First-principles data

triclinic Ba2B10O17 in P-1, no. 2, conduction electrons
functional: HSE06 + SOC
Seebeck coefficient S at T = 900 K and doping concentration 1e+18 cm⁻³: -678 μV/K
Seebeck coefficient S at T = 900 K and doping concentration 1e+19 cm⁻³: -480 μV/K
Seebeck coefficient S at T = 900 K and doping concentration 1e+20 cm⁻³: -288 μV/K
Seebeck coefficient S at T = 900 K and doping concentration 1e+21 cm⁻³: -126 μV/K

monoclinic Ba3Si2As4 in C2/c, no. 15, holes in the valence band
functional: HSE06 + SOC
peak thermoelectric power factor per relaxation time at 300 K: 13 ×10¹⁰ W/(m K² s)
peak thermoelectric power factor per relaxation time at 600 K: 21 ×10¹⁰ W/(m K² s)
peak thermoelectric power factor per relaxation time at 900 K: 25 ×10¹⁰ W/(m K² s)

In2Se2S in I41md, electrons
functional: HSE06 + SOC
Seebeck coefficient S at T = 300 K and doping concentration 1e+18 cm⁻³: -314 μV/K
Seebeck coefficient S at T = 300 K and doping concentration 1e+19 cm⁻³: -136 μV/K
Seebeck coefficient S at T = 300 K and doping concentration 1e+20 cm⁻³: -37 μV/K

Li6UO6 in R-3m, at 600 K
functional: r2SCAN meta-GGA
lattice thermal conductivity along the a axis within a single 100 nm grain: 3.9 W m⁻¹ K⁻¹
κ_L along b in a single 100 nm grain: 3.9 W m⁻¹ K⁻¹
phonon thermal conductivity in the c direction inside one 100 nm grain: 3.7 W m⁻¹ K⁻¹

monoclinic SnMnLi2S4 in Pc, no. 7
functional: r²SCAN and HSE06
C11: 69.6 GPa
C12: 25.8 GPa
C13: 24.5 GPa
C22: 64.6 GPa
C23: 30.8 GPa
C33: 56.3 GPa

trigonal Ca2BaSb2 in P-3m1, no. 164
functional: r²SCAN+rVV10 and r²SCAN
frequency ω of the strongest infrared-active mode: 175 cm-1
integrated intensity of the strongest infrared absorption band: 560 km/mol
total IR intensity: 1049 km/mol
ω_LO,max: 206 cm-1

rhombohedral RbFe3Se2O14H6 in R-3m, no. 166
functional: r²SCAN+U
wavenumber shift per unit pressure of the highest-lying mode: -18.1 cm-1/GPa
mode Grüneisen parameter γ of the highest optical phonon: -0.22
minimum of −∂ln ω_i/∂ln V over modes with ω_i ≥ 50 cm-1: -1.9
bulk modulus (K): 44 GPa

rhombohedral HfS2 in R-3m, no. 166, holes in the valence band
functional: r²SCAN + SOC
remark: The undoped crystal's own electrons and holes change the coefficient by 10 μV/K or more up to 10¹⁸ per cm³ at 900 K, and the second set's often at heavier doping and lower temperature too. Those values hang on the gap, and on giving electrons and holes the same relaxation time. r2SCAN usually makes a gap too narrow. HSE06 gives these bands a gap of 1.80 eV
Seebeck coefficient S at T = 300 K and doping concentration 1e+18 cm⁻³: 596 μV/K
Seebeck coefficient S at T = 300 K and doping concentration 1e+19 cm⁻³: 397 μV/K
Seebeck coefficient S at T = 300 K and doping concentration 1e+20 cm⁻³: 200 μV/K
Seebeck coefficient S at T = 300 K and doping concentration 1e+21 cm⁻³: 54 μV/K

monoclinic PuCs2O2Cl4 in C2/m, no. 12
functional: r²SCAN+rVV10
average on-site force constant of Cs: 29 N/m
average on-site force constant of Pu: 765 N/m
average on-site force constant of O: 264 N/m
average on-site force constant of Cl: 56 N/m

rhombohedral InGeTe3 in R-3, no. 148
functional: HSE06 hybrid DFT
optical dielectric constant: 11.0
index of refraction: 3.31
birefringence Δn: 0.668
optical reflectivity at photon energies below E_g: 0.287
α_el: 29.2 Å³ per formula unit

monoclinic SnMoP2O8 in C2/m, no. 12
functional: r²SCAN+U
formation energy per atom: -2.19 eV/atom

cubic HfNH in F-43m, no. 216, at 600 kelvin
functional: r2SCAN meta-GGA
κ_L: 14 W m⁻¹ K⁻¹
k_L (no isotope scattering): 14 W m⁻¹ K⁻¹
lattice thermal conductivity κ_L for 100 nm grains: 9.3 W m⁻¹ K⁻¹
thermal diffusivity of the lattice: 4.4 mm²/s
constant-volume heat capacity: 3.26 MJ/(m³ K)
heat-capacity-weighted anharmonic linewidth (% of frequency): 2.6